First-principles data

A neutral Zn-on-N antisite (next to 4 Li, 3 Mg and 1 Zn) in Li2MgZnN2 (space group R3m) (24-atom cell) was studied in r2SCAN, where its theoretical gap between filled and empty levels equals 0.000 eV. The Si_B defect in AlBNP (space group No. 156) (1 of 9 replaced) was studied in DSH, where its theoretical gap between filled and empty levels equals 0.000 eV. Within HSE06, the Bi_Te defect in HgCd₂S₂Te (space group No. 119) (1 of 5 replaced) is found to have a theoretical gap between filled and empty levels of 0.000 eV and a largest spin moment on one atom of 0.271 μB. Within rev-vdW-DF2, Pb₁₀Al₂Mg₃S₁₅ (space group No. 8) (distant pair) (remark: doubtful) is found to have a theoretical gap between filled and empty levels of 0.167 eV. Within WC, the Tl_Cd defect in CdCuAgSiS₄ (space group No. 82) (1 of 4 replaced) is found to have a theoretical gap between filled and empty levels of 0.000 eV. The neutral Fᵢ defect in TiInNaF₆ (space group No. 149) (27-atom supercell) was studied in RS-DDH, where its theoretical gap between filled and empty levels equals 3.639 eV, its net spin moment of the cell equals 1 μB and its largest spin moment on one atom equals 0.210 μB. Within HISS, Sn₂Ge₉Si (space group No. 156) is found to have a theoretical gap between filled and empty levels of 0.016 eV. Within HSE06, the Ga_Sn defect in PtSn₂HfS₈ (space group No. 12) (1 of 4 replaced) is found to have a theoretical gap between filled and empty levels of 0.000 eV. The neutral Hg_Cd defect in Hg₃CdS₂Te₂ (space group No. 38) (32-atom supercell) was studied in HSE06, where its theoretical gap between filled and empty levels equals 0.135 eV. HgAs₂ (space group No. 164) was studied in HSE06, where its theoretical gap between filled and empty levels equals 0.000 eV. Au substituting for Te in hexagonal GaTe (space group P63/mmc) (1 in 16) was studied in r²SCAN+rVV10, where its theoretical gap between filled and empty levels equals 0.000 eV. Within HSE06, a neutral Sn-on-Ge antisite (next to 3 Ge and 1 Sn) in SnSiGe2 (space group Pm) (32-atom cell) is found to have a theoretical gap between filled and empty levels of 0.139 eV.